DFT results

At the BEEF-vdW on rev-vdW-DF2 geometries level, an ordered monolayer of the sulfonic acid C4H10O3S (R-SO3H → RSO3* + ½ H2, R = butyl) on (111) face of bare platinum (packing density 5 molecules/nm², 1 per supercell) (remark: not checked against measurements; includes a rearrangement of the surface) shows a ΔE_rxn per molecule (vs uncoated surface + gas, negative if favourable) of -0.17 eV.
According to PBEsol ΔSCF on HSE06 geometries, an O atom (bonded to 1 H at 0.99 Å, 1 Zn at 2.05 Å and 1 In at 2.15 Å; bonded to the added H; 3.4 Å into the amorphous InGaZn4O7 from the interface) at an O vacancy with added NH (charge +6; 1.6 Å into the amorphous InGaZn4O7 from the interface) in a stack of amorphous HfO₂/amorphous InGaZn₄O₇ heterostructure (remark: atoms' shifts narrowly missed their lab check; one small model of the interface; includes a wider rearrangement of the stack; an unsure alignment; atoms move off their sites; the passivant doesn't stay bonded at the defect) has a ΔE_B(O 1s) relative to the same atom in the defect-free system of 1.11 eV, an initial-state term of ΔE_B(O 1s) relative to the same atom in the defect-free model of 0.50 eV and an O 1s chemical shift due to final-state effects, relative to the same atom in the defect-free system of 0.61 eV.
According to optB88-vdW on rev-vdW-DF2 geometries, an ordered monolayer of the phosphonic acid C12H27O3P (R-PO(OH)2 → RPO3H* + ½ H2, R = dodecyl) on (0001) face of bare ruthenium (packing density 3.97 molecules/nm², 1 per supercell) (remark: this kind of calculation missed its lab check; such changes were mostly too negative; noisy by about 0.05 eV) has a WF shift vs. uncoated substrate of -2.54 eV.
At the PBEsol on rescaled r2SCAN geometries level, interstitial B paired with interstitial H in Mo (space group Im-3m) (108-site cell, pair separation 2.41 Å, 2 common host neighbours, B with 6 and H with 4 Mo neighbours) (remark: not checked against measurements) shows an E_bind (> 0 attractive, < 0 repulsive) of 0.066 eV.
At the r2SCAN meta-GGA level, an O atom (bonded to 3 In; 3.61 Å from the defect) at interstitial H (charge -1; as H on metal; nearest metals In at 1.7 Å, In at 3.1 Å, In at 3.1 Å, In at 3.2 Å and In at 3.5 Å) in amorphous In2O3 (remark: such values missed their lab check; a learned potential made the glass; usually not the lowest form at this charge; includes a lasting rearrangement of the glass) shows a NQCC C_Q for ¹⁷O of 5.39 MHz and an asymmetry parameter η of the electric field gradient tensor of 0.46.
According to rev-vdW-DF2 with HSE06 band edges, Ag at an interstitial site in rhombohedral Bi₂Te₃ (chemical potentials referenced to the elemental phases) (remark: a lower state may be missing; not checked against measurements) has a defect formation energy E^f for a mid-gap Fermi level of 0.35 eV and a favored charge state for the Fermi level at the gap center of 1 e.
At the r2SCAN ΔSCF level, a Ga atom (with a share of the trapped electrons; neighbours O at 1.85, 1.88 and 1.90 Å; nearest metal In at 2.62 Å; 2.1 Å from the defect) at an O vacancy holding one H (charge -1; as H on metal; the missing O was bonded to 1 In and 2 Ga; nearest metals In at 1.5 Å, Ga at 2.1 Å, Ga at 2.1 Å, In at 3.2 Å and Ga at 3.4 Å) in amorphous indium-gallium oxide (2:1 In:Ga) (remark: not checked against measurements; a learned potential made the glass; the structure isn't a minimum in HSE06; it may ionize in a larger cell; metals trap two of the electrons, and in HSE06 such forms are almost never as stable as charge +1; without the cell's charged background, about 0.2 eV higher per unit of positive charge) shows a core-electron binding energy shift ΔCEBE of Ga 2p from the Ga mean in the defect-free film of -0.64 eV.
At the r2SCAN on HSE06 geometries level, a complex of a B atom occupying a Ga lattice site and a vacancy on the Ga sublattice in GaAs (charge -2, spin 1/2, about Cs symmetry, nucleus: As with 3 Ga at 2.42 to 2.45 Å, 3.78 Å from the atom with the most spin, mean of 2 alike) shows a ⁷⁵As NQCC of -47.9 MHz and a net spin within the atom's Voronoi cell of 0.043 electrons.
At the rev-vdW-DF2 level, the reaction Sc(Me-amd)Cp2(g) + 3 [AlCl3]2(g) + 8 H2(g) → Al3Sc(s) + Al(Me-amd)Cl2(g) + 2 AlCp(g) + 16 HCl(g) (Me-amd: N,N'-dimethylacetamidinate) (remark: this method missed its lab check, putting depositions too far uphill) shows a reaction energy (electronic) of 21.84 eV, a Δ_rG at 200 °C, p_i = 1 bar for every gas of 16.59 eV, a Δ_rG at 300 °C, p_i = 1 bar for every gas of 15.53 eV and a Δ_rG at 400 °C, p_i = 1 bar for every gas of 14.49 eV.
At the ωB97X-D3(BJ) level, gas-phase ligand exchange between WOF₄ and GeH₄ to form WH(O)F₃ and GeH₃F shows a singlet TS entropy relative to isolated reactants (T = 298 K, p = 1 bar) of -140.3 J/(mol K) and a ΔZPE‡ (singlet, relative to separated reactants) of 6.6 kJ/mol.
At the HSE06 hybrid DFT level, a complex of a S atom occupying a N lattice site and a Zr atom occupying an Al lattice site in AlN (charge 0, spin 1, about C3v symmetry, nucleus: Al with 4 N at 1.83 to 1.91 Å, 3.2 Å from the atom with the most spin, mean of 6 alike) (remark: the isotropic part lacks core polarization) shows a ²⁷Al isotropic hyperfine coupling constant of 3.32 MHz and an axial part b of the aluminum-27 hyperfine interaction (A∥ = A_iso + 2b) of -0.54 MHz.
At the r2SCAN meta-GGA level, interstitial O in bixbyite Y₂O₃ (total magnetic moment 1 μB for q = -1 and 0 μB for q = -2) (remark: one charge is never the lowest (negative U); from an extrapolated curve; such values missed their lab check) shows a structural relaxation energy of the q = -1 state from the atomic positions of the q = -2 state of 0.90 eV and a Huang–Rhys factor S for relaxation in charge state -1 from the geometry of charge state -2 of 26.
At the DFT (PBEsol) level, Ca/Nb co-doped tetragonal ZrO₂ (P42/nmc) with 3.12% Ca and 6.25% Nb on the cation sites (σ = 0, single SQS configuration, Zr₂₉Nb₂CaO₆₄) (remark: the same calculation in r2SCAN+rVV10 missed its lab check) shows an energy relative to the polar orthorhombic Pca2_1 phase of 9.3 meV per formula unit.
According to optB88-vdW//rev-vdW-DF2, the reaction Al(Me-amd)I* → Al(Me-amd)* + I* on Al-terminated Ni2Al3(10-11) (Me-amd: N,N'-dimethylacetamidinate) (remark: the same calculation in rev-vdW-DF2 missed its lab check) has an intrinsic activation energy of the surface step, from the adsorbed reactant of 0.46 eV.
According to r2SCAN meta-GGA, an O atom (bonded to 3 In at 2.10 to 2.16 Å) in amorphous In-Ga-Zn oxide (In:Ga:Zn = 3:1:1) (defect-free, quenched sample 8) (remark: such values missed their lab check; a learned potential made the glass) has a NQCC C_Q for ¹⁷O of 4.78 MHz and an asymmetry parameter η of the electric field gradient tensor of 0.68.
According to rev-vdW-DF2//r2SCAN+rVV10, Ti(NMe2)4 adsorbed on bare Si0.5Ge0.5(100), with buckled dimers (p(2×2)) (coverage 0.82 per nm², intact) (remark: the same calculation in r2SCAN+rVV10 missed its lab check; partly dissociated, with a bond stretched by over 18%; one random arrangement of the alloy) has an adsorbate binding energy E_b (more negative = stronger binding) of -2.78 eV.
At the DFT (PBEsol) level, the band of the C-H stretch of CH bonded to two C and Ru (5 modes per cell) at the reacting site after the step O-H* + RuCp2 → O-Ru(C5H5)* + CpH on hydroxylated α-Al₂O₃(0001) with a bridging OH density of 15.3 nm⁻² (in-plane cell area of 1.4 nm²) (remark: the product may have lower forms) shows an average interatomic distance in the bonds that stretch of 1.093 Å.
At the rev-vdW-DF2 level, the Sb_n cluster (n = 2) on a 4H-SiC(0001) slab with all top Si atoms singly H-terminated (lowest-lying isomer found, unreacted with the support) (remark: the same calculation in r2SCAN+rVV10 missed its lab check; rests on an intact structure that is metastable against reacting with the surface) shows a −E_form per atom of the adsorbed cluster, relative to isolated adatoms (positive = stable) of 1.62 eV and a dissociation energy for loss of one atom as an isolated adatom of 3.23 eV.
According to r2SCAN + T-matrix and Boltzmann transport, an As atom occupying a Zn lattice site in ZnInGaO₄ (space group R3m) (modeled as ordered, q = +1 defects at 1E20/cm³, no phonon scattering by electrons or holes) (remark: this method missed its lab check on dopants that give free carriers; the defect's scattering is probably a little low; the real, disordered material conducts heat much less well) has a phonon thermal conductivity parallel to the c-axis at room temperature of 13.1 W/m·K.
At the HSE06 on r2SCAN geometries level, an O atom (bonded to 3 Ga at 1.83 to 1.98 Å) (the higher in coupling of 2 such) in amorphous gallium-zinc oxide (5:1 Ga:Zn) (undefected host, quenched structure no. 7) (remark: such values missed their lab check; a learned potential made the glass) shows a NQCC C_Q for ¹⁷O of 5.49 MHz.
According to optB88-vdW//rev-vdW-DF2, isomerization of the cyclic adsorbate cyclo[C(CH₃)(NCH₃)N(CH₃)Si]* to ring-opened SiC(CH₃)(NCH₃)₂* on Co(0001) (remark: not checked against measurements) has a ΔE_r (each adsorbed species calculated separately) of 0.47 eV.
According to RPBE//r2SCAN+rVV10, the etch step (*O)3Si(OCH3) + HF(g) + H2O(g) → (*O)3SiF + CH3OH(g) + H2O(g) (HF replacing OCH3, with H2O as the proton's relay) on α-cristobalite SiO₂(101) at 4.9 OCH₃/nm² (simulation cell of 1.63 nm²) (remark: r2SCAN+rVV10 missed its lab check on barriers) has a forward barrier from the adsorbed state of 1.37 eV, a transition state energy E_TS referenced to the free reactants of 0.81 eV, an activation energy of the reverse reaction starting from the adsorbed products of 0.06 eV and an overall activation energy (maximum energy rise from any state to any later state, desorption included) of 1.37 eV.
At the harmonic transition-state theory on RPBE//rev-vdW-DF2 level, the reaction Ir(hfac)(CO)2* → Ir(CF3C(O)CC(CF3)O)(CO)2* + H* on Ir(211) precovered with 5.5 H per nm² (1.82 nm² cell, hfac: hexafluoroacetylacetonate) (remark: may be too fast, as any rise to the separated fragments isn't counted) shows a log10(k_f/s⁻¹) at 200 °C of -1.4, a log10(k_f/s⁻¹) at 300 °C of 1.2, a log10(k_f/s⁻¹) at 400 °C of 3.0 and a log10 of the reactive sticking probability at 300 °C, assuming no blocking by the layer of -15.7.
According to rev-vdW-DF2//r2SCAN+rVV10, pyridine adsorbed on diamond(111), with one H on each top C atom (molecular adsorption, coverage 1.14 nm⁻²) (remark: not checked against measurements) has an adsorbate binding energy E_b (more negative = stronger binding) of -0.35 eV.
According to PBEsol on r2SCAN geometries, substitutional Ru on the Ti site in amorphous TiSi (mean value over the sites sampled) (remark: not checked against measurements; a learned potential made the glass; some hops differ from the host atom's; sites were chosen for an easy hop of the host's atom) has a defect-pair binding energy with a neighbouring V_Ti (positive: attractive, negative: repulsive) of -0.33 eV and a ΔQ relative to Ti self-diffusion (ΔE_m − E_b, vacancy mechanism, E_b > 0 for attraction) of 0.24 eV.
At the r2SCAN+rVV10 level, a short-circuited WN(0001)/Al₀.₈₆Sc₀.₁₄N(0001)/WN(0001) capacitor with a wurtzite film and N-terminated electrodes (thickness 8 cation layers, zigzag-chain ordering of the minority cation, WN in the NiAs structure strained to the film's in-plane lattice, single domain, abrupt interfaces) (remark: this method missed its lab check; an electrode reconstructed; includes any change in the interface's bonding) shows an electron barrier change ΔΦ_n upon polarization switching (away from the electrode minus toward it) of -0.33 eV and an effective screening length λ of -0.012 Å.
At the PBEsol ΔSCF on r2SCAN+rVV10 geometries level, a C atom (bonded to O and 2 C, and to 2 Ta of the surface) of intact adsorbed acetylacetone (enol) on clean (110) surface of tantalum (adsorbed at a surface density of 0.81 × 10¹⁴ per cm²) (remark: its lab check passed, but had no case like this) shows a C 1s core-level binding energy (CLBE, Fermi-level reference, aligned to one measured peak) of 285.93 eV.
At the HSE06 hybrid DFT level, a complex of a N atom occupying an O lattice site and a N atom occupying an O lattice site in α-quartz GeO₂ (space group P3₁21) (ground-state structure at each charge state q) (remark: not checked against measurements) shows a relaxation volume at charge +1, Fermi level at the top of the valence band of -25.7 Å³ and a relaxation volume of the defect with charge +1, electron chemical potential at the CBM of -16.7 Å³.
According to r2SCAN ΔSCF, the metal atom (of those within 4 Å) whose 1s level changes most at interstitial H (charge +1) in amorphous indium-zinc oxide (2:1 In:Zn) (remark: not checked against measurements; a learned potential made the glass; without the cell's charged background, about 0.2 eV higher per unit of positive charge; some sites include a lasting rearrangement of the glass) has a ΔE_B(In 3d) relative to the In average in the defect-free film (mean of 18 sites where the atom is In) of 0.08 eV, an In 3d binding energy minus its mean value in the defect-free film (minimum over 18 In sites) of -0.22 eV, a maximum ΔE_B(In 3d) over 18 In-occupied sites, referenced to the mean for In in the defect-free film of 0.61 eV, an In 3d XPS binding-energy shift from the element's average in the defect-free film (mean over the 11 sites 5-fold coordinated by O) of 0.15 eV and an In 3d XPS binding-energy shift from the element's average in the defect-free film (mean over the 6 sites 6-fold coordinated by O) of -0.02 eV.
At the ωB97M-V/SMD//B3LYP-D4 with no outer waters level, aqueous [Ga(NO3)3(H2O)3] (octahedral, singlet, ligand bound by 3 O; ligand, in any protonation state: nitrate) shows a HOMO energy of -10.950 eV, a LUMO energy (may be a diffuse state) of 0.357 eV, a solvation energy ΔE_solv in implicit solvent of -150.6 kJ/mol and a total dipole moment of 12.73 D.
At the r2SCAN meta-GGA level, cleavage through a sheet of P on Cu sites in the (100) plane of Cu (space group Fm-3m) (3.92 P per nm² or 1 per 4 primitive cells of the plane, neutral cell, cut between atomic planes 1.79 Å apart, with P in the crystal before cleaving) (remark: estimated from the stress that remains) shows an elongation along the sheet normal of 0.04 Å.
At the LAK on r2SCAN geometries level, a Zn atom (neighbours O at 1.93, 1.94 and 2.02 Å; H at 1.71 Å; nearest metal Zn at 2.73 Å; 1.71 Å from the defect) at an O vacancy holding one H (charge +1; as H on metal; the missing O was bonded to 4 Zn; nearest metals Zn at 1.9 Å, Zn at 2.0 Å, Zn at 2.1 Å, Zn at 2.1 Å and Zn at 3.5 Å) in amorphous In-Zn oxide (In:Zn = 1:5) (remark: such values missed their lab check; a learned potential made the glass) shows a zinc-67 quadrupolar coupling C_Q of -16.0 MHz and an asymmetry parameter η of the electric field gradient tensor of 0.18.